Simulation summary

With LDA on r2SCAN+rVV10 geometries, we obtain for a free-standing (101) film of 8 cation layers cut from polar orthorhombic (Pca21) HfO2 (polar axis c, with 1 NH3 taken up on each face per 36 Å² cell) (remark: not checked against measurements; includes the effect of the field from its faces' net charge; the bare film is only metastable; it may have no barrier to the lower form; only metastable) an adsorption energy per NH3 relative to the bare film (negative if favorable) of -1.995 eV.
Calculations on an unsupported 6-cation-layer (001) slab cleaved from ferroelectric o-Hf0.5Zr0.5O2 (Pca21) (polar axis c, Hf and Zr in alternate planes, with 1 × (OH⁻ added on the positive face and H⁺ added on the negative face) per 26 Å² cell) with HSE06 on r2SCAN+rVV10 geometries (remark: not checked against measurements; rough, as the bare film leaves this phase) yield an adsorption energy ΔE_ads of H2O on the bare slab, normalized per pair of surface charges added (negative if stabilizing) of -0.327 eV.